First-principles data

formula & symmetry & experiment & functional & remark & enthalpy of formation [eV per atom] \\
\hline
Zr$_{3}$Ta$_{2}$AlC$_{2}$ & P3m1, trigonal & - & HSE06 & doubtful: it includes the strain energy of another functional's geometry & -0.57 \\
FeCoPtAu$_{5}$ & Pmm2, orthorhombic & - & AM05 & doubtful: it includes the strain energy of another functional's geometry & 0.12 \\
CaPdGa$_{2}$Ge & I4mm, tetragonal & - & optB88-vdW & - & -0.58 \\
TaFe$_{2}$B$_{4}$ & Immm, orthorhombic & - & PBEsol & - & -0.57 \\
MgMoN$_{2}$ & P$\bar{6}$m2, hexagonal & - & PET-OMAD-S (machine-learned potential) & - & -0.61 \\
Lu$_{2}$Ni$_{8}$ZnAu & P$\bar{4}$m2, tetragonal & - & PET-OMat-S (machine-learned potential) & - & -0.42 \\
TaWTi$_{3}$C$_{5}$ & R3m, rhombohedral & - & r²SCAN & - & -0.81 \\
SrCu2GeO4 & P3221 & - & HSE06 & doubtful: it includes the strain energy of another functional's geometry & -1.61 \\
NbPd$_{2}$ & Immm, orthorhombic & - & HSE06 & doubtful: it includes the strain energy of another functional's geometry & -0.54 \\
AuGaOS & P2$_{1}$/c, monoclinic & - & PBEsol & - & -0.88 \\
Cu$_{3}$Ta$_{13}$ & Amm2, orthorhombic & - & HSE06 & - & 0.11 \\
Pb3HgS4 & P1 & - & AM05 & doubtful: it includes the strain energy of another functional's geometry & -0.45 \\
CoCuAl & F$\bar{4}$3m, cubic & - & PBEsol & - & 0.23 \\
RhPd$_{3}$ & Pmmn, orthorhombic & - & MS-B86bl & doubtful: it includes the strain energy of another functional's geometry & 0.13 \\
TiNi$_{3}$Au$_{2}$ & Cmmm, orthorhombic & - & r2SCAN+rVV10 & - & -0.24 \\
Li3TaSSe3 & R3m & - & PBEsol & - & -1.02 \\
Mg$_{2}$V$_{2}$O$_{7}$ & C2/m, monoclinic & Mg2V2O7 (phase not stated): formation enthalpy = -2836 kJ/mol (298 K) & WC & doubtful: it includes the strain energy of another functional's geometry & -2.60 \\
V$_{2}$Se$_{5}$ & Pmmn, orthorhombic & - & HSE06+D3(BJ) & - & -0.26 \\
MgCu$_{2}$PbSe$_{4}$ & I$\bar{4}$, tetragonal & - & r²SCAN & - & -0.56 \\
ZrW$_{2}$TiC$_{4}$ & C2/m, monoclinic & - & PET-OMAD-S (machine-learned potential) & - & -0.50 \\
PtCoGeSi & P4mm, tetragonal & - & rSCAN & - & -0.20 \\
Ba6Bi3Se2 & I4/mmm & - & AM05 & doubtful: it includes the strain energy of another functional's geometry & -1.13 \\
Rb$_{2}$LaYTe$_{4}$ & P2/m, monoclinic & - & HSE06 & doubtful: it includes the strain energy of another functional's geometry & -1.66 \\
Zn$_{4}$P & Pm$\bar{3}$m, cubic & - & r²SCAN & - & 0.48 \\
Hg$_{3}$TeSe$_{2}$ & Cmc2$_{1}$, orthorhombic & - & PBEsol+D3 & doubtful: it includes the strain energy of another functional's geometry & -0.13 \\
BaPbHgO$_{2}$Cl$_{2}$ & Cm, monoclinic & - & MACE-MPA-0+D3(BJ) (machine-learned potential) & - & -1.75 \\
Cs$_{2}$Sn$_{2}$O$_{5}$ & C2/m, monoclinic & - & PBEsol & - & -1.61 \\
Zr$_{2}$HfRh$_{3}$ & Immm, orthorhombic & - & RPA@r2SCAN & - & -0.86 \\
CSe$_{2}$ & Pna2$_{1}$, orthorhombic & - & r2SCAN+rVV10 & - & 0.68 \\
Zr$_{5}$Ge & P$\bar{6}$2m, hexagonal & - & LDA & doubtful: it includes the strain energy of another functional's geometry & -0.18 \\
Sn$_{5}$GeC$_{4}$ & Cm, monoclinic & - & PBEsol & - & 0.79 \\
Sc$_{2}$Ti$_{6}$AsP$_{3}$ & Amm2, orthorhombic & - & LAK & doubtful: it includes the strain energy of another functional's geometry & -1.01 \\